{"compound": "bare Si(001) slab with the (2×1) reconstruction", "system": "band of the Si-H stretch of SiH bonded to three Si (one mode per cell) at the reacting site after the step SiH2Cl2(g) → SiHCl2* + H* (at the two atoms of one dimer (bare Si and bare Si)), cell area 2.4 nm²", "method": "DFT-PBEsol", "remark": "not checked against measurements; the product may have lower forms; rough, from few k-points", "in-plane infrared intensity Ix + Iy per cell [km/mol]": 6.9}
{"compound": "α-cristobalite SiO₂(101) surface with 4.9 single silanol groups per nm²", "system": "band of the scissor of SiH2 bonded to I and O (one mode per cell) at the reacting site before the step O-SiH2I* + H2O → O-SiH2(OH)* + HI (earlier: SiH2I2 binds at O-H and loses I as HI), cell area 1.6 nm²", "method": "DFT-PBEsol", "remark": "not checked against measurements; rough, from few k-points", "in-plane infrared intensity Ix + Iy per cell [km/mol]": 78}